{"compound": "N_O-H complex near the a-HfO2/a-In3GaZn2O8 interface", "system": "z = 0.5 Å into amorphous In3GaZn2O8, with z = 0 at interface 1", "method": "TASK", "remark": "one site in one model; a metastable level in HSE06; the glass itself may hold the carrier; the passivant doesn't stay bonded at the defect; a nearby site is lower; a lower state of another sort isn't counted; includes a wider rearrangement of the stack; the same calculation in HSE06 missed its lab check", "transition level above valence band of amorphous In3GaZn2O8 (+5/+4) [eV]": 0.06, "transition level above valence band of amorphous In3GaZn2O8 (+4/+3) [eV]": 1.53}